formula; symmetry; case; method; remark; result
I2 Zr1; -; Br-for-I substitution (Br_I) (site 1 of 2) in a sheet, 1 in 24; DFT (LDA); -; valence band maximum below the vacuum level 4.36 eV
Al1 Ga2 Mg3; -; slab cut parallel to the (010) plane, about 7 Å thick ({001} on the underlying tetragonal axes), with Cd for the outermost Mg; DFT-PBEsol; -; calculated bandgap energy 0.00 eV
Au; C2/m; Cu substituting for Au (site 2 of 2), 1 in 27; HSE03; doubtful; near-Fermi-level density of states (DOS, window half-width ≈ 0.4 eV) 0.212 states/eV per atom
Au2 Co1 Cu1 In2; No. 12; -; vdW-DF-cx; -; near-Fermi-level density of states (DOS, window half-width ≈ 0.4 eV) 0.464 states/eV per atom